[r2SCAN, of the electrons alone, at long wavelengths] Al2NaKTe4 in I422: birefringence = 0.289, refractive index = 2.473
[DFT-r2SCAN] AuCu3-type Pb3La: calculated band gap = 0.00 eV; vs measured: band gap = 0 eV (Cu3Au type, a metal, no gap)
[DFT-HSE06] HgRbGeF6 in P-1: formation energy = -2.42 eV/atom
[DFT-HSE06] Nb3Sb2Se5 in I-43m: calculated band gap = 1.39 eV